Simulation summary

With GGA-PBEsol, we obtain for Pb2MgS2Se (P-3m1, No. 164) a single-crystal elastic constant C33 of 99.44 GPa, a single-crystal elastic constant C44 of 44.25 GPa, a Poisson's ratio from the Hill-averaged bulk and shear moduli of 0.288, a longitudinal wave speed cL in a polycrystal of 3.907 km s⁻¹, a S-wave velocity of the polycrystalline material of 2.132 km s⁻¹ and an elastic-constant Debye temperature TD of 246.2 K.
With WC, we obtain for the rubidium lithium palladium fluoride RbLiPdF6 (P312, No. 149) a single-crystal elastic constant C33 of 45.81 GPa, a single-crystal elastic constant C44 of 14.16 GPa, a Poisson's ratio from the Hill-averaged bulk and shear moduli of 0.320, a longitudinal wave speed cL in a polycrystal of 3.579 km s⁻¹, a S-wave velocity of the polycrystalline material of 1.843 km s⁻¹ and an elastic-constant Debye temperature TD of 242.1 K.
With r²SCAN, we obtain for the platinum aluminum silicide Pt6Al8Si (R-3, No. 148) a single-crystal elastic constant C33 of 314.6 GPa, a single-crystal elastic constant C44 of 96.69 GPa, a Poisson's ratio from the Hill-averaged bulk and shear moduli of 0.282, a longitudinal wave speed cL in a polycrystal of 5.414 km s⁻¹, a S-wave velocity of the polycrystalline material of 2.983 km s⁻¹ and an elastic-constant Debye temperature TD of 394.4 K.
Calculations on the Sc-Ru-Au compound Sc3Ru2Au (P4/mmm, No. 123) with GGA-PBEsol yield a single-crystal elastic constant C33 of 200.8 GPa, a single-crystal elastic constant C44 of 54.51 GPa, a Poisson's ratio from the Hill-averaged bulk and shear moduli of 0.321, a longitudinal wave speed cL in a polycrystal of 4.991 km s⁻¹, a S-wave velocity of the polycrystalline material of 2.561 km s⁻¹ and an elastic-constant Debye temperature TD of 333.7 K.
With GGA-PBEsol, we obtain for the rubidium magnesium iridium chloride RbMgIrCl6 (P312, No. 149) a single-crystal elastic constant C33 of 23.47 GPa, a single-crystal elastic constant C44 of 7.07 GPa, a Poisson's ratio from the Hill-averaged bulk and shear moduli of 0.304, a longitudinal wave speed cL in a polycrystal of 3.047 km s⁻¹, a S-wave velocity of the polycrystalline material of 1.617 km s⁻¹ and an elastic-constant Debye temperature TD of 177.7 K.
With GGA-PBEsol, we obtain for In3GaP2Sb2 (P3m1) a single-crystal elastic constant C33 of 110.4 GPa, a single-crystal elastic constant C44 of 22.12 GPa, a Poisson's ratio from the Hill-averaged bulk and shear moduli of 0.294 and an estimated Vickers hardness (empirical correlation) of 3.928 GPa.
Calculations on the Ti-Zn-Ga compound Ti5ZnGa2 (I4/mmm, No. 139) with GGA-PBEsol yield a single-crystal elastic constant C33 of 167.7 GPa, a single-crystal elastic constant C44 of 92.68 GPa, a Poisson's ratio from the Hill-averaged bulk and shear moduli of 0.282, a longitudinal wave speed cL in a polycrystal of 5.884 km s⁻¹, a S-wave velocity of the polycrystalline material of 3.241 km s⁻¹ and an elastic-constant Debye temperature TD of 432.5 K.
Calculations on the Zr-Cu compound Zr4Cu3 (I4/mmm, No. 139) with GGA-PBEsol yield a single-crystal elastic constant C33 of 166.7 GPa, a single-crystal elastic constant C44 of 67.40 GPa, a Poisson's ratio from the Hill-averaged bulk and shear moduli of 0.322, a longitudinal wave speed cL in a polycrystal of 5.029 km s⁻¹, a S-wave velocity of the polycrystalline material of 2.578 km s⁻¹ and an elastic-constant Debye temperature TD of 330.2 K.
Calculations on the nickel tin antimonide Ni12Sn3Sb (P4/mmm, No. 123) with GGA-PBEsol yield a single-crystal elastic constant C33 of 286.2 GPa, a single-crystal elastic constant C44 of 106.0 GPa and a Poisson's ratio from the Hill-averaged bulk and shear moduli of 0.296.
With GGA-PBEsol, we obtain for Ag2Cu2Al (P3m1) a single-crystal elastic constant C33 of 217.9 GPa, a single-crystal elastic constant C44 of 46.02 GPa and a Poisson's ratio from the Hill-averaged bulk and shear moduli of 0.335.
Calculations on the scandium zirconium nitride Sc3Zr2N4 (R-3m, No. 166) with GGA-PBEsol yield a single-crystal elastic constant C33 of 297.8 GPa, a single-crystal elastic constant C44 of 56.73 GPa, a Poisson's ratio from the Hill-averaged bulk and shear moduli of 0.265, a longitudinal wave speed cL in a polycrystal of 7.471 km s⁻¹, a S-wave velocity of the polycrystalline material of 4.223 km s⁻¹ and an elastic-constant Debye temperature TD of 596.6 K.
With GGA-PBEsol, we obtain for the rhodium palladium arsenide RhPdAs (P-62m, No. 189) a single-crystal elastic constant C33 of 235.6 GPa, a single-crystal elastic constant C44 of 87.20 GPa, a Poisson's ratio from the Hill-averaged bulk and shear moduli of 0.365, a longitudinal wave speed cL in a polycrystal of 5.135 km s⁻¹, a S-wave velocity of the polycrystalline material of 2.364 km s⁻¹ and an elastic-constant Debye temperature TD of 324.9 K.
With GGA-PBEsol, we obtain for the Ru-Pt-Ni compound Ru3Pt2Ni (P3m1, No. 156) a single-crystal elastic constant C33 of 486.9 GPa, a single-crystal elastic constant C44 of 87.12 GPa, a Poisson's ratio from the Hill-averaged bulk and shear moduli of 0.333, a longitudinal wave speed cL in a polycrystal of 5.416 km s⁻¹, a S-wave velocity of the polycrystalline material of 2.712 km s⁻¹ and an elastic-constant Debye temperature TD of 380.1 K.
Calculations on the hafnium iridium antimonide HfIrSb (P-42m, No. 111) with GGA-PBEsol yield a single-crystal elastic constant C33 of 236.5 GPa, a single-crystal elastic constant C44 of 62.30 GPa, a Poisson's ratio from the Hill-averaged bulk and shear moduli of 0.317, a longitudinal wave speed cL in a polycrystal of 4.318 km s⁻¹, a S-wave velocity of the polycrystalline material of 2.237 km s⁻¹ and an elastic-constant Debye temperature TD of 270.0 K.
With GGA-PBEsol, we obtain for the Y-Al compound Y8Al (I4/mmm, No. 139) a single-crystal elastic constant C33 of 61.09 GPa, a single-crystal elastic constant C44 of 30.41 GPa, a Poisson's ratio from the Hill-averaged bulk and shear moduli of 0.291, a longitudinal wave speed cL in a polycrystal of 3.951 km s⁻¹, a S-wave velocity of the polycrystalline material of 2.146 km s⁻¹ and an elastic-constant Debye temperature TD of 232.3 K.
With GGA-PBEsol, we obtain for the chromium ruthenium silicide CrRu5Si4 (P4/mmm, No. 123) (remark: not the ground state) a single-crystal elastic constant C33 of 438.6 GPa, a single-crystal elastic constant C44 of 107.2 GPa, a maximum local spin moment of 1.796 μ_B, a Poisson's ratio from the Hill-averaged bulk and shear moduli of 0.282, a longitudinal wave speed cL in a polycrystal of 6.757 km s⁻¹ and a S-wave velocity of the polycrystalline material of 3.724 km s⁻¹.